GaTe (gallium monotelluride), sheet | DFT (r2SCAN) | ionisation energy 5.58 eV
TaNbW2S4Se4 (Pm), 2 + 2 superlattice | PBE+D3(BJ) | volume per atom 19.3 Å³ per atom
KNaH2O2 (Pm) | PBEsol+D3(BJ) | computed band gap E_g 3.17 eV
InGaSeTe, sheet, two layers, parallel, Se over Ga | r2SCAN+rVV10 (remark: doubtful) | CBM depth below vacuum 3.59 eV
Th2N2BrCl (P21/m), 2 + 2 superlattice | DFT (PBEsol) | CBM effective mass 0.64 m_e
ZrNBr (zirconium nitride bromide), sheet | PBE+D3(BJ) | cell length a 3.627 Å | average nearest-neighbor distance 2.387 Å | vertical distance between the top and bottom atoms 6.563 Å
In3GaAs2P2 (R3m), superlattice, 1/1 stacking | PBE+D3(BJ) | volume per atom 26.1 Å³ per atom
GaSe, sheet, two layers, parallel, Se over Se | PBE+D3(BJ) | interlayer binding energy of the bilayer 0.196 J/m²
Zn4TeSeS2 (P-4m2), superlattice, 2/2 stacking | HSE06@PBE | computed band gap E_g 1.75 eV
InBNSb (R3m) | DFT (r2SCAN) | density of states within about 0.4 eV of the Fermi energy 0.108 states/eV per atom
MoSTe, sheet, two layers, turned 180°, S over Mo | HSEsol | computed E_g (direct) 0.844 eV
NiPtPd2Si4 (Pm), superlattice, 1/1 stacking | r2SCAN+rVV10 | density of states within about 0.4 eV of the Fermi energy 0.264 states/eV per atom